First-principles data

At the r²SCAN level, Sc2Zr2N3 (C2/m) shows a product λ⟨ω²⟩ of EPC constant and mean square phonon frequency in r2SCAN, with any SOC correction of 495 meV² and a logarithmically averaged phonon energy ħω_log of 31.8 meV. According to r²SCAN, SrRuSi2 (P21/m) has a product λ⟨ω²⟩ of EPC constant and mean square phonon frequency in r2SCAN, with any SOC correction of 231 meV² and an ω_log (r2SCAN, with any SOC correction) of 21.0 meV.